optB88-vdW//rev-vdW-DF2 predicts that AlH(CH3)2 adsorbate on Al/Ni-terminated NiAl(110) with a preadsorbed dmap density of 2.4 nm⁻² (1.64 nm² cell, dmap: 1-dimethylamino-2-propoxide) (remark: the same calculation in rev-vdW-DF2 missed its lab check on clean surfaces; the layer rearranges into a higher form than its reference, and a lower one may exist; an adsorbed state may be short-lived; the layer has a lower arrangement that the search missed) has an energy of adsorption (negative = exothermic) of -1.76 eV.

r2SCAN+rVV10 gives a free-standing (0001) film of 7 cation layers cut from wurtzite (P63mc) ZnO (2×2 cell, with 2 × (OH⁻ added on the positive face and H⁺ added on the negative face), doped with 1 Be for Zn per 36 Å² cell, dopants in the outermost cation layer at the polarization's negative face) (remark: not checked against measurements) an avg. effective CN of Be of 3.4, an average Be bond length of 1.660 angstrom, an average Bader charge of Be of 1.74 e and an average change in host bond vectors far from the dopant sites of 0.00 angstrom.